Computed values

[r2SCAN] orthorhombic tantalum niobium oxide (TaNbO5) in Pmn21, +3% [001] uniaxial strain (remark: doubtful): energy relative to the unstrained cell = 8.493 meV/atom